DFT results

crystal & symmetry & theory & hole effective mass (harmonic mean over directions) [m_0] \\
\hline
PbH3Br & Cmc21 & r²SCAN+D3(BJ) & 1.141 \\